GeSnC [P3m1]
functional: WC
DOS near EF (about ±0.2 eV): 0.374 states/eV per atom

Zr6Au2Cu [C2/m], +2.4% shear strain between [010] and [100]
functional: PBE
DOS near EF (about ±0.2 eV): 0.590 states/eV per atom
E_strain: 1.969 meV atom⁻¹
shear stress σs: 1.239 GPa

TiVSiGe [Pmm2]
functional: r2SCAN
remark: doubtful: it relaxed to a cell whose proportions differ from the given one's by over 8%
DOS near EF (about ±0.2 eV): 0.536 states/eV per atom

Mn4Se3Te, freestanding sheet, -0.75% uniaxial strain along a shortest lattice vector
functional: PBEsol
DOS near EF (about ±0.2 eV): 0.514 states/eV per atom
spin polarization near EF: 37.16 %
max. atomic spin moment ms: 1.532 μ_B
E_strain: 0.192 meV atom⁻¹
σ2D (uniaxial, tensile positive): -0.090 N/m

WCu [P4/mmm], -1% biaxial strain in the (001) plane
functional: PBE
DOS near EF (about ±0.2 eV): 0.762 states/eV per atom
avg. Fermi velocity vF: 5.054 10⁵ m/s
E_strain: 2.571 meV atom⁻¹

MoReS2Te2 [P-6m2]
functional: rev-vdW-DF2
DOS near EF (about ±0.2 eV): 0.313 states/eV per atom

TaSnS4 [P2/m]
functional: LDA
DOS near EF (about ±0.2 eV): 0.410 states/eV per atom

VMoO5 [I4mm], on the lattice of HfMoO5
functional: WC
DOS near EF (about ±0.2 eV): 0.377 states/eV per atom

Au5Ag2 [R-3m], +1.5% biaxial strain in the (0001) plane
functional: r2SCAN+rVV10
DOS near EF (about ±0.2 eV): 0.275 states/eV per atom

Nb, at 10 GPa
functional: PBE
DOS near EF (about ±0.2 eV): 1.463 states/eV per atom
avg. Fermi velocity vF: 5.792 10⁵ m/s

Ca2CuO2Br2, sheet, +0.8% biaxial strain in its plane
functional: PBE
DOS near EF (about ±0.2 eV): 0.124 states/eV per atom

Ti2Ag [I4/mmm]
functional: PBE+D2
DOS near EF (about ±0.2 eV): 0.715 states/eV per atom
avg. Fermi velocity vF: 3.273 10⁵ m/s

FeAs [Fm-3m]
functional: PBEsol
remark: not the ground state
DOS near EF (about ±0.2 eV): 1.526 states/eV per atom
avg. Fermi velocity vF: 2.840 10⁵ m/s
spin polarization near EF: -63.17 %
max. atomic spin moment ms: 2.095 μ_B
total-energy difference E − E_P63/mmc: 410.4 meV atom⁻¹
experiment: FeAs (MnP type, Pnma): ordered moment 0.5 μB (for Fe, double-helical spin order)

TiIn [P4/mmm], -0.75% uniaxial strain along [100]
functional: PBEsol
DOS near EF (about ±0.2 eV): 0.792 states/eV per atom
avg. Fermi velocity vF: 3.699 10⁵ m/s
E_strain: 0.712 meV atom⁻¹
σ (uniaxial, tension positive): -1.205 GPa

Ni3Pt [Imm2]
functional: PBEsol
DOS near EF (about ±0.2 eV): 1.819 states/eV per atom
avg. Fermi velocity vF: 1.868 10⁵ m/s
spin polarization near EF: -76.75 %
max. atomic spin moment ms: 0.706 μ_B
direction-averaged ωp: 5.294 eV
direction-averaged resistivity scaling figure of merit (ρ0λ): 6.017 10⁻¹⁶ Ω m²

Co2B [I4/mcm]
functional: LDA
remark: doubtful
DOS near EF (about ±0.2 eV): 1.109 states/eV per atom

SbCrO3 [P4mm], at 6 GPa
functional: r2SCAN
remark: doubtful
DOS near EF (about ±0.2 eV): 0.045 states/eV per atom
spin polarization near EF: 80.86 %

Al2NBr [P-6m2]
functional: rVV10
DOS near EF (about ±0.2 eV): 0.063 states/eV per atom

simple cubic Sn
functional: PBEsol
remark: doubtful
DOS near EF (about ±0.2 eV): 0.569 states/eV per atom

CuAl2-type Zr2Fe, +1.5% uniaxial strain along [100], other dimensions held
functional: LDA
DOS near EF (about ±0.2 eV): 1.043 states/eV per atom

Ge2Ga2Se5 [P-3m1]
functional: optB88-vdW
DOS near EF (about ±0.2 eV): 0.135 states/eV per atom

Sr2N [R-3m]
functional: r2SCAN+D3(BJ)
DOS near EF (about ±0.2 eV): 0.291 states/eV per atom
avg. Fermi velocity vF: 5.114 10⁵ m/s

Mn6PtNiN2 [P4/mmm], -2.4% biaxial strain in the (001) plane
functional: LDA
DOS near EF (about ±0.2 eV): 1.123 states/eV per atom
avg. in-plane stress (+ = tension): -20.66 GPa

tetragonal BaFe2As2 [I4/mmm], +1.6% uniaxial strain along [001], other dimensions held
functional: r2SCAN+SOC
DOS near EF (about ±0.2 eV): 0.606 states/eV per atom